Calculated properties

In₃Se₂S (No. 8) by rev-vdW-DF2 -> volume 28.8 Å³/atom